[PET-OMAD-S (machine-learned potential)] tetragonal platinum silver aluminum arsenide (Pt2Ag2AlAs) [P4mm]: atomic volume = 16.8 Å3/atom
[WC] Co6PtNi [P-6m2], +2% uniaxial strain along [11-20]: net magnetic moment μ = 1.37 Bohr magnetons per atom
[HSE03] rutile CoF2: net magnetic moment μ = 0.00 Bohr magnetons per atom
[GFN1-xTB (tight binding)] trigonal Mo2SeS3 [P3m1], ε_biax = -0.8% in the (0001) plane (remark: doubtful: it relaxed to a cell whose proportions differ from the given one's by over 8%): atomic volume = 18.2 Å3/atom
[PBEsol] monoclinic Pb6SeTe5 [C2/m], ε_biax = -1.2% in the (100) plane: hole eff. mass (directional harmonic avg.) = 0.119 m_e
[HSE06] GaAl3P3As [Pmm2]: computed band gap = 2.14 eV
[PET-OMAD-S (machine-learned potential)] InAuP2 [R3m]: atomic volume = 22.8 Å3/atom
[PBEsol] orthorhombic Ga2AsCl [Pmn2_1], ε_biax = -2% in the (001) plane: longest center-to-vertex distance in the Cl coordination polyhedron = 2.546 Å, ε_zz (z normal to the (001) plane) = 1.977 %